Calculated properties

Compound; Symmetry; System; Theory; Remark; Result
4H-SiC; P6₃mc; substitutional molybdenum on the silicon site, 4H polytype, charge -1, spin 3/2, on the quasi-cubic site of Si, about Cs symmetry, nucleus: Si with 4 C at 1.85 to 1.89 Å, 3.11 Å from the atom with the most spin, mean of 2 alike; HSE06; -; "site spin magnetisation (Voronoi-cell integration) 0.031 electrons; PAW-sphere s spin population of the atom 0.009 electrons; site-projected net spin of p character (PAW sphere) 0.011 electrons; integrated d spin density inside the atomic PAW sphere 0.001 electrons"
monoclinic HfO₂; -; substitutional indium on the hafnium site neighboring a hydrogen interstitial, charge -1, spin 1/2, about C1 symmetry, nucleus: Hf with 7 O at 2.05 to 2.23 Å, 3.35 Å from the atom with the most spin; r2SCAN on HSE06 geometries; this charge is never the stable one; site spin magnetisation (Voronoi-cell integration) 0.035 electrons